First-principles data

formula & symmetry & case & method & remark & work function [eV] \\
\hline
Tc & - & (0001) film, approximately 9 Å thick, with Re on the outermost Tc sites & DFT-LDA & - & 5.35 \\
Hf2Zr2Se5Te3 & Pm & sheet, 1 layer & PBE+D3(BJ) & doubtful & 4.87 \\